First-principles data

[rev-vdW-DF2] Hf3Zr2S8Te2, sheet: VBM depth below vacuum = 5.39 eV
[HSE06 hybrid DFT] MnPt3O8 (manganese platinum oxide), 2D sheet: VBM depth below vacuum = 8.34 eV
[DFT-LDA] Ba2HfS2Se2 (I4/mmm), (100) face, 12.3 Å thick film: VBM depth below vacuum = 4.63 eV
[rMS-RPBEl] Sr2Nb2O7 (strontium niobium oxide) (C2/m), (110) face, 11.2 Å thick film: VBM depth below vacuum = 5.94 eV
[SCAN+rVV10] Sr4CaO5 (I4/m), (001) surface, 10.1 Å film: VBM depth below vacuum = 3.84 eV
[DFT (PBEsol)] In3GaNAs3 (Cm), (010) surface, 8.1 Å film: VBM depth below vacuum = 5.13 eV
[MS0] CsLiCu2Br4 (cesium lithium copper bromide) (I222), (100) face, 9.8 Å thick film: VBM depth below vacuum = 5.38 eV
[r2SCAN meta-GGA] NaIBr2 (P6_3/mmc), (11-20) face, 9.2 Å thick film: VBM depth below vacuum = 6.21 eV
[HISS] fluorite NpO2, (110) face, 9.4 Å thick film: VBM depth below vacuum = 4.70 eV
[r2SCAN meta-GGA] ScBiO4 (scandium bismuth oxide) (P2/c), (001) face, 10.6 Å thick film: VBM depth below vacuum = 7.23 eV
[rev-vdW-DF2] Rb2KRhCl6 (rubidium potassium rhodium chloride) (P-3m1), (11-20) face, 10.5 Å thick film: VBM depth below vacuum = 5.65 eV
[AM05] Pt3NiO8 (platinum nickel oxide), neutral Ni_Pt defect in a sheet, 36 atoms/cell: VBM depth below vacuum = 7.21 eV